Simulation summary

Q: What does transition-state theory on r2SCAN+rVV10 (no better than guessing on published processes) give for the initial uptake of pentakis(dimethylamido)tantalum after the inhibitor butanethiol (100 Pa; a full layer wherever it stays) on pair of bare Cu(111) and, as its reference, amorphous SiO2 with 4.1 OH/nm² (at 10 Pa precursor) (remark: this method missed its lab check on sticking probabilities; first steps on ideal surfaces, not a film's selectivity; one patch of a glass that a learned potential made; the limits are for a further step that takes 1 s or no time; the slab has a lower form; this approach missed its lab check on selectivity; uptake on Cu(111) is rough)?
A: The lower limit of log10 of the uptake rate on Cu(111) over that on SiO2 (150 °C) is -48.2, the lower limit of log10 of the uptake rate on Cu(111) over that on SiO2 (250 °C) is -42.6, the upper limit of log10 of the uptake rate on Cu(111) over that on SiO2 (150 °C) is -40.6 and the upper limit of log10 of the uptake rate on Cu(111) over that on SiO2 (250 °C) is -33.9.